{"compound": "Pt2Ag3F", "space_group": "P-3m1, #164", "method": "r2SCAN", "bulk modulus K [GPa]": 159}
{"compound": "La3WO6Cl3", "space_group": "P63/m, #176", "system": "(11-20) facet", "method": "r2SCAN", "surface energy [J m-2]": 0.58}
{"compound": "TiCl4", "space_group": "P21/c", "method": "r2SCAN+U", "formation enthalpy [eV/atom]": -1.72}
{"compound": "NdNiGe", "space_group": "Pnma", "system": "(101) surface", "method": "RPBE", "ΔE_C (RPBE) [eV]": 2.61}
{"compound": "K2HgTe", "space_group": "Fm-3m, #225", "system": "neutral Te vacancy", "method": "r2SCAN+rVV10", "ΔM_tot per vacancy [μ_B]": 0.00}
{"compound": "Cu2In2Se3S", "space_group": "C2, #5", "method": "the study of doping limits (r2SCAN, against HSE06's band edges)", "n-type doping limit below the CBM [eV]": -0.23, "p-type doping limit relative to the valence band maximum [eV]": -0.15, "lower of the n-type and p-type doping limits [eV]": -0.23}
{"compound": "La4Y2O9", "space_group": "C2/m", "system": "no spin", "method": "r2SCAN", "atomic volume [Å3/atom]": 15.4}
{"compound": "DyIn3O6", "space_group": "I212121, #24", "method": "r2SCAN", "formation enthalpy [eV/atom]": -2.34}
{"compound": "Sr3GdB3N6", "space_group": "R-3m, #166", "method": "r2SCAN", "atomic volume [Å3/atom]": 16.5}
{"compound": "ZrAs", "space_group": "Cmcm, #63", "system": "(110) facet", "method": "r2SCAN", "work function [eV]": 4.76}
{"compound": "Be5TeS4", "space_group": "P21", "system": "carriers: holes", "method": "HSE06 with spin-orbit coupling where it matters, averaged at 300 K, over all directions", "average effective mass of holes with the HSE06 hybrid functional [mₑ]": 0.92}
{"compound": "Ti2VW", "space_group": "Fm-3m, #225", "system": "(100) facet", "method": "r2SCAN+rVV10", "surface energy [J m-2]": 2.64}
{"compound": "NaCu6Rh9O18", "space_group": "P31m, #157", "system": "compare: mixture", "method": "LDA", "DFT-LDA atomic volume [Å3/atom]": 11.66, "LDA formation energy [eV/atom]": -0.936, "maximum local magnetic moment (LDA) [μ_B]": 0.00}
{"compound": "PdTiCl6", "space_group": "I4122", "system": "(112) surface", "method": "r2SCAN", "remark": "on (112), next to Cl and Pd", "r²SCAN co-adsorption energy of adjacent H2 fragments [eV]": -0.07}
{"compound": "Ga3Al4SbAs6", "space_group": "C2, #5", "method": "HSE06", "formation enthalpy [eV/atom]": -0.50}
{"compound": "ZrGe", "space_group": "Cmcm, #63", "method": "r2SCAN+rVV10", "formation enthalpy [eV/atom]": -0.89}
{"compound": "Rh3Al2", "space_group": "I4/mmm, #139", "method": "r2SCAN", "calculated density [g/cm^3]": 8.99, "cohesive energy (E_coh) [eV/atom]": 5.59, "DOS(E_F) [per eV per atom]": 0.557}
{"compound": "Li8Hf16N21", "space_group": "C2/m, #12", "method": "r2SCAN", "net spin moment [μB per atom]": 0.00}
{"compound": "MgAl2Si10O24", "space_group": "P1, #1", "method": "PBEsol", "calculated density [g/cm^3]": 1.53, "energy above the convex hull of competing phases [meV/atom]": 81}
{"compound": "Al(SO4)F", "space_group": "P-1, #2", "system": "(110) facet", "method": "r2SCAN", "ionization potential [eV]": 9.29}
{"compound": "YBiSc2(BO3)4", "space_group": "R-3, #148", "method": "r2SCAN", "atomic volume [Å3/atom]": 11.2}
{"compound": "OsSi", "space_group": "Pm-3m", "method": "r2SCAN", "formation enthalpy [eV/atom]": -0.34, "experiment": "OsSi (P213): formation enthalpy -65.2 kJ/mol (298 K)"}
{"compound": "LaRu2SbN", "space_group": "Cmcm, #63", "system": "(112) facet", "method": "r2SCAN", "surface energy [J m-2]": 1.15}
{"compound": "Mg4Ag3Tl", "space_group": "P4/mmm, #123", "system": "(001) facet, another cut", "method": "r2SCAN", "surface energy [J m-2]": 0.67}